anatase (TiO2), Cu-for-Ti substitution, total spin moment of 4 μB in the +1 charge state and 3 μB in the 0 charge state by HISS (remark: the same atoms are lower as another defect; such values missed their lab check) => E_rel (q = +1, from the q = 0 geometry) 1.37 eV, electron–phonon coupling strength (Huang–Rhys factor) in charge state +1, from the geometry of charge state 0 32, effective vibrational energy ħΩ of the charge +1 state along the +1/0 configuration coordinate 38 meV, E_rel (q = 0, from the q = +1 geometry) 1.19 eV, electron–phonon coupling strength (Huang–Rhys factor) in charge state 0, from the geometry of charge state +1 26, effective vibrational energy ħΩ of the charge 0 state along the +1/0 configuration coordinate 40 meV
c-In2O3, N-for-O substitution next to H in an interstitial position, total spin moment of 1 μB in the +3 charge state and 0 μB in the +2 charge state, with a metastable structure in the +3 charge state by HISS (remark: it has rearranged away from the named sites; one charge is never the lowest (negative U); the pair isn't bound at some charges; such values missed their lab check) => E_rel (q = +3, from the q = +2 geometry) 1.41 eV, E_rel (q = +2, from the q = +3 geometry) 1.53 eV
Si-I, substitutional C atom next to a substitutional In atom, total spin moment of 1 μB in the 0 charge state and 0 μB in the -1 charge state by HISS (remark: from an extrapolated curve; such values missed their lab check) => E_rel (q = 0, from the q = -1 geometry) 0.14 eV, electron–phonon coupling strength (Huang–Rhys factor) in charge state 0, from the geometry of charge state -1 5.8
alpha-Al2O3 (space group R-3c), interstitial W, net spin 0 μB at charge +4 and 1 μB at charge +3 by r²SCAN (remark: the same atoms are lower as another defect; one charge is never the lowest (negative U); the spin is unsure; it has rearranged away from the named sites; such values missed their lab check) => E_rel (q = +4, from the q = +3 geometry) 1.12 eV, electron–phonon coupling strength (Huang–Rhys factor) in charge state +4, from the geometry of charge state +3 19, effective vibrational energy ħΩ of the charge +4 state along the +4/+3 configuration coordinate 46 meV, E_rel (q = +3, from the q = +4 geometry) 1.13 eV, electron–phonon coupling strength (Huang–Rhys factor) in charge state +3, from the geometry of charge state +4 19, effective vibrational energy ħΩ of the charge +3 state along the +4/+3 configuration coordinate 47 meV
4H-SiC (space group P63mc), Mg on Si's site next to a vacancy of Si, on the quasi-cubic site of Si and the quasi-cubic site of Si, net spin 0 μB at charge 0 and 1 μB at charge -1, in a metastable form at charge 0 by r²SCAN (remark: the same atoms are lower as another defect; may be a broken-symmetry spin state; such values missed their lab check) => E_rel (q = 0, from the q = -1 geometry) 0.19 eV, electron–phonon coupling strength (Huang–Rhys factor) in charge state 0, from the geometry of charge state -1 2.9, effective vibrational energy ħΩ of the charge 0 state along the 0/-1 configuration coordinate 45 meV, E_rel (q = -1, from the q = 0 geometry) 0.27 eV, electron–phonon coupling strength (Huang–Rhys factor) in charge state -1, from the geometry of charge state 0 4.1, effective vibrational energy ħΩ of the charge -1 state along the 0/-1 configuration coordinate 56 meV
β-Si3N4 (space group P6_3/m), Al-for-Si substitution next to a Si-on-N antisite, N site, CN = 3 (Si), d_avg = 1.73 Å, M = 1 μB (q = +3), 0 μB (q = +2), metastable at q = +3 by r²SCAN (remark: it has rearranged away from the named sites; one charge is never the lowest (negative U); one charge would lose its carrier to a band; from an extrapolated curve; such values missed their lab check) => E_rel (q = +3, from the q = +2 geometry) 0.72 eV, electron–phonon coupling strength (Huang–Rhys factor) in charge state +3, from the geometry of charge state +2 12
cubic diamond (C), interstitial C next to H in an interstitial position, total spin moment of 0 μB in the +1 charge state and 1 μB in the 0 charge state by HISS (remark: such values missed their lab check) => E_rel (q = +1, from the q = 0 geometry) 0.11 eV, electron–phonon coupling strength (Huang–Rhys factor) in charge state +1, from the geometry of charge state 0 1.2, effective vibrational energy ħΩ of the charge +1 state along the +1/0 configuration coordinate 90 meV, E_rel (q = 0, from the q = +1 geometry) 0.11 eV, electron–phonon coupling strength (Huang–Rhys factor) in charge state 0, from the geometry of charge state +1 1.2, effective vibrational energy ħΩ of the charge 0 state along the +1/0 configuration coordinate 93 meV
baddeleyite-type HfO2, Sn-for-Hf substitution next to H in an interstitial position, total spin moment of 0 μB in the -1 charge state and 1 μB in the -2 charge state, with a metastable structure in the -2 charge state by DD-r²SCAN (remark: one charge is never the lowest (negative U); the pair isn't bound at some charges; such values missed their lab check) => E_rel (q = -1, from the q = -2 geometry) 1.45 eV, electron–phonon coupling strength (Huang–Rhys factor) in charge state -1, from the geometry of charge state -2 28, effective vibrational energy ħΩ of the charge -1 state along the -1/-2 configuration coordinate 48 meV, effective vibrational energy ħΩ of the charge -2 state along the -1/-2 configuration coordinate 39 meV
quartz (SiO2) (space group P3_221), C-for-O substitution next to a F-for-O substitution, total spin moment of 1 μB in the 0 charge state and 0 μB in the -1 charge state by HSE (remark: such values missed their lab check) => E_rel (q = 0, from the q = -1 geometry) 1.17 eV, electron–phonon coupling strength (Huang–Rhys factor) in charge state 0, from the geometry of charge state -1 19, effective vibrational energy ħΩ of the charge 0 state along the 0/-1 configuration coordinate 52 meV, E_rel (q = -1, from the q = 0 geometry) 1.20 eV, electron–phonon coupling strength (Huang–Rhys factor) in charge state -1, from the geometry of charge state 0 18, effective vibrational energy ħΩ of the charge -1 state along the 0/-1 configuration coordinate 55 meV
β-Ga2O3 (space group C2/m), Ca-for-Ga substitution next to a Ga monovacancy, Ga site of CN 4 (mean Ga–O 1.84 Å) plus Ga site of CN 6 (mean Ga–O 2.00 Å), net spin 2 μB at charge +2, 1 μB at charge +1, metastable at charges +2 and +1 by HSE (remark: one charge is never the lowest (negative U); the same atoms are lower as another defect; may be a broken-symmetry spin state; from an extrapolated curve; such values missed their lab check) => E_rel (q = +2, from the q = +1 geometry) 1.14 eV, electron–phonon coupling strength (Huang–Rhys factor) in charge state +2, from the geometry of charge state +1 28